At the r2SCAN + T-matrix and Boltzmann transport level, In on C's site in 3C-SiC (F-43m) (charge +2, 3 unpaired electrons, no free-carrier scattering, 1e20 defects/cm³) (remark: this method missed its lab check on dopants that give free carriers; the defect's scattering is probably a little low; leaves out scattering by the defect's spin or reorientation) shows an average rate of phonon scattering by defects at 2 THz of 3.3 ns⁻¹, an average rate of phonon scattering by defects at 3 THz of 880 ns⁻¹, an average rate of phonon scattering by defects at 4 THz of 45 ns⁻¹, an average rate of phonon scattering by defects at 6 THz of 44 ns⁻¹, an average rate of phonon scattering by defects at 8 THz of 150 ns⁻¹ and an average rate of phonon scattering by defects at 12 THz of 140 ns⁻¹.